First-principles data

Task: estimate the ωB97M-V//r2SCAN+rVV10 result for the reaction [C2H3O2]* + MoO2Cl2 → Cl* + [C2H3O2]MoO2Cl* at a full inhibitor layer of acetic acid (bound by AcOH + OH* → C2H3O2* + H2O; 4.1 per nm²), less one molecule per cell, on Mo native oxide, modeled as a-MoO3 with 4.1 OH/nm² (surface cell area 1.46 nm²) (remark: not checked against measurements; a structure isn't fully relaxed; from a constrained structure, not a true saddle; one patch of a glass that a learned potential made; the reference layer relaxed to a lower form).
Answer: E_TS − E(separated reactants) -0.11 eV and activation barrier from the adsorbed state 0.54 eV

Q: What does transition-state theory on r2SCAN+rVV10 give for tetrakis(dimethylamido)hafnium adsorbed on a full inhibitor layer of butanoic acid (bound by nPrCOOH + OH* → C4H7O2* + H2O; 5.0 per nm²) on a-HfO2 with an OH site density of 6.7 sites/nm² (surface cell area 1.19 nm²) (remark: not checked against measurements; one patch of a glass that a learned potential made; with estimated vibrations)?
A: The log10[k_des,mol (s⁻¹)] at 150 °C is 12.1.

Q: What does transition-state theory on ωB97M-V//r2SCAN+rVV10 give for the reaction O-[C3H9Si]* + Ru(acac)2(CO)2 → O-Ru(acac)(CO)2* + [C3H9Si]acac (Ru(acac)2(CO)2 = bis(acetylacetonato)dicarbonylruthenium) at a full inhibitor layer of (dimethylamino)trimethylsilane (bound by SiMe3(NMe2) + H* → SiC3H9* + C2H7N; 2.8 per nm²), less one molecule per cell, on amorphous SiO2 with 4.1 OH per nm² (1.45 nm² cell, gas at 10 Pa) (remark: not checked against measurements; a higher saddle may lie on the way; crowded by its periodic images; one patch of a glass that a learned potential made; the slab has a lower form; with estimated vibrations)?
A: The decadic logarithm of the rate coefficient in s⁻¹ for reaction out of the adsorbed state at 250 °C is -15.4.

Task: estimate the r2SCAN+rVV10 result for an inhibitor layer of acetone (bound by acetone → C3H5O* + ½ H2) on clean TiN(100) (surface cell area 1.78 nm²) (remark: this method missed its lab check on layers' densities and losses).
Answer: saturated surface coverage, with filling stopped when sites run out or the energy gain per further molecule is more than 0.5 eV below that of the first 3.4 molecules per nm²

Task: estimate the HSE06-D3(BJ)//r2SCAN+rVV10 result for the reaction Ru(EtCp)* + H2 → RuH(EtCp)* + H* (with that H on an atom that held the fragment) on hydroxylated monoclinic ZrO2(-111), with 4.5 bridging OH per nm², carrying the product of O-H* + Ru(EtCp)(dmpd) → O-Ru(EtCp)* + Hdmpd (surface cell area 1.33 nm²) (remark: not checked against measurements; a barrierless path may exist; includes a rearrangement of the surface; the adsorbed and transition states count from slightly different forms of the surface; the reference surface relaxed to a lower form; the surface rearranged as it relaxed).
Answer: activation barrier from the adsorbed state 0.39 eV

Q: What does r2SCAN+rVV10 give for the reaction C5H14NSi* → CH2* + C4H12NSi* at a full inhibitor layer of (dimethylamino)trimethylsilane (bound by SiMe3(NMe2) → SiC5H14N* + ½ H2; 2.0 per nm²) on clean Rh(111) (surface cell area 0.99 nm²) (remark: r2SCAN+rVV10's magnetism here may be an artefact)?
A: The d_TS(Si–C) of the bond cleaved in the reaction is 1.92 angstrom, the minimum possible magnitude of the transition state's imaginary frequency is 148 cm-1 and the zero-point vibrational energy correction to the reaction barrier is -0.04 eV.

Task: estimate the transition-state theory on optB88-vdW//r2SCAN+rVV10 result for the reaction C4H11Si* → C4H9* + H2Si* at a full inhibitor layer of butylsilane (bound by SiH3(nBu) → SiC4H11* + ½ H2; 4.7 per nm²) on clean W(110) (surface cell area 1.48 nm²) (remark: r2SCAN+rVV10 missed its lab check on layers' densities and losses; a higher saddle may lie on the way; the products may lie far above their lowest places; with estimated vibrations).
Answer: log10 of the rate constant of the reverse reaction in s⁻¹ at 250 °C 9.0

Task: estimate the r2SCAN+rVV10 result for the reaction C8H18O3P* → C8H17* + HO3P* at a full inhibitor layer of octylphosphonic acid (bound by OctPO3H2 → PC8H18O3* + ½ H2; 5.4 per nm²) on clean Cu(111) (surface cell area 1.48 nm²) (remark: this method missed its lab check on layers' densities and losses; other bonds change too; the products may lie far above their lowest places).
Answer: reaction energy to the adsorbed products 2.61 eV

Q: What does r2SCAN+rVV10 give for the reaction MoO2Cl2 → MoO2Cl* + Cl* at a full inhibitor layer of (dimethylamino)trimethylsilane (bound by SiMe3(NMe2) → SiC5H14N* + ½ H2; 1.9 per nm²) on clean c-TaN(100), distorted (surface cell area 1.54 nm²) (remark: an unconfirmed saddle; its electronic state is in doubt; the ideal slab's distortion is peculiar to this cell)?
A: The q_B(reacting Ta, TS) from Bader charge analysis is 1.94 e, the q_B(reacting N, TS) from Bader charge analysis is -1.37 e, the q_B(reacting Mo, TS) from Bader charge analysis is 1.66 e and the q_B(reacting Cl, TS) from Bader charge analysis is -0.68 e.

Q: What does transition-state theory on r2SCAN+rVV10 give for MoOCl4 adsorbed on Ru(0001), with a full layer of H in fcc hollows (1.01 nm² cell, gas at 10 Pa) (remark: not checked against measurements; another reaction may be faster; crowded by its periodic images; the adsorbed molecule is an ion)?
A: The log10 of the equilibrium fractional coverage by the intact molecule at 250 °C, ignoring reactions is -3.4.

Task: estimate the transition-state theory on optB88-vdW//r2SCAN+rVV10 result for bis(ethylcyclopentadienyl)ruthenium adsorbed on Co(0001) at full monolayer H* coverage on fcc sites (surface cell area 0.84 nm²) (remark: not checked against measurements; another reaction may be faster; crowded by its periodic images).
Answer: Arrhenius desorption activation energy of the intact molecule at 250 °C 1.09 eV, log10[k_des,mol (s⁻¹)] at 150 °C 4.1, log10[k_des,mol (s⁻¹)] at 250 °C 6.6, log10[k_des,mol (s⁻¹)] at 350 °C 8.2 and log10[k_des,mol (s⁻¹)] at 450 °C 9.4

Q: What does transition-state theory on rev-vdW-DF2//r2SCAN+rVV10 give for the reaction Ru(tmm)(CO)3 → Ru(tmm)(CO)3* (between the inhibitors; Ru(tmm)(CO)3 = tricarbonyl(trimethylenemethane)ruthenium) at a full inhibitor layer of bis(dimethylamino)dimethylsilane (bound by SiMe2(NMe2)2 → SiC6H17N2* + ½ H2; 2.0 per nm²) on bare Mo(110) (1.54 nm² cell, gas at 10 Pa) (remark: not checked against measurements; from a constrained structure, not a true saddle; the inhibitors move aside, over an unknown barrier; the top may be a constrained point on the way into the layer; with estimated vibrations)?
A: The decadic logarithm of the rate coefficient in s⁻¹ for reaction out of the adsorbed state at 250 °C is 10.1.